Simulation summary

## orthorhombic Cu2CdGeSe4, (110)-oriented surface, thickness t = 10.4 Å
PET-OMat-S (machine-learned potential) results
surface energy: 0.18 J/m2

## K5H4F (Immm), (100) surface, 5.9 Å film
PET-MAD-S 1.6 (machine-learned potential) results
surface energy: 0.40 J/m2

## orthorhombic ZnSnO3 (Pnc2, orthorhombic), (010)-oriented surface, thickness t = 7.8 Å
HSE06 results
surface energy: 1.18 J/m2

## Hf2CSe MAX phase, (11-20)-oriented surface, thickness t = 6.8 Å
rev-vdW-DF2 results
remark: doubtful: it includes the strain energy of another functional's geometry
surface energy: 2.41 J/m2

## tetragonal LaRhNiP2 (P4/nmm, tetragonal), (100)-oriented surface, thickness t = 10.2 Å
HSE06 results
remark: doubtful: it includes the strain energy of another functional's geometry
surface energy: 1.10 J/m2

## TiWB2 (Pmc21), (010) surface, 13.4 Å film
rev-vdW-DF2 results
remark: doubtful: it includes the strain energy of another functional's geometry
surface energy: 4.32 J/m2

## tetragonal Ti3RuPd4 (P4/mmm, tetragonal), (110)-oriented surface, thickness t = 6.7 Å
BEEF-vdW results
remark: doubtful: it includes the strain energy of another functional's geometry
surface energy: 1.71 J/m2

## monoclinic In2ZrF6 (C2/m, monoclinic), (010)-oriented surface, thickness t = 15.5 Å
PBEsol results
surface energy: 0.13 J/m2